First-principles data

1. NiPt3Cu4 (Immm): DFT (r2SCAN) V/N 12.9 A^3/atom
2. ScTa2Al4 (I4/mmm): DFT (r2SCAN) V/N 17.6 A^3/atom
3. Sc6Ga2CN (Fm-3m): DFT (r2SCAN) V/N 17.2 A^3/atom
4. Rb2Ba2US6 (C2/m): r²SCAN+rVV10 V/N 33.8 A^3/atom
5. Fr2Li2P2Se6 (C2/m): r²SCAN+rVV10 V/N 30.5 A^3/atom
6. LiHgI3 (Cmc21): r²SCAN+rVV10 V/N 34.7 A^3/atom
7. AsN2H6 (P-1): r²SCAN+rVV10 V/N 10.4 A^3/atom
8. C19H12N2O2 (C2221): r²SCAN+rVV10 V/N 9.5 A^3/atom